## Ca2BiI in No. 166
optB88-vdW results
elastic tensor component C13: 15.77 GPa
elastic tensor component C33: 40.30 GPa
elastic tensor component C44: 15.58 GPa
ν_VRH: 0.249
isotropic aggregate V_P: 3.168 km s⁻¹
transverse elastic wave velocity in the polycrystal: 1.832 km s⁻¹

## ordered In0.5Ga0.5BN2 in No. 121
HSE06 results
calculated min. direct gap: 3.301 eV

## CaPbF6 in R-3
HSE06 results
calculated min. direct gap: 4.896 eV

## ScSbNi2O6 in No. 146, -0.5% biaxial strain in the (11-20) plane
SevenNet-l3i5 (machine-learned potential) results
remark: not the ground state
V/N: 11.1 Å^3/atom

## AgZn2AlSe2S2 in No. 42
PBEsol results
ΔE_f: -0.69 eV/atom

## NiAuAg2 in No. 160
r2SCAN results
cell parameter a: 2.846 angstrom
lattice parameter c: 27.10 angstrom
calculated density: 12.35 g/cm3
mean NN distance: 2.704 angstrom

## Li2AgAuSnS4 in No. 23
r2SCAN results
ΔE_f: -0.54 eV/atom

## CaLa2Li3 in No. 123
HISS results
remark: without LO-TO splitting
ω_max(Γ): 306 cm-1